First-principles data

AuPd<sub>2</sub>Te<sub>3</sub>Se<sub>3</sub> in R3; r2SCAN+rVV10, from the optical spectrum; plasma energy of the free electrons 5.08 eV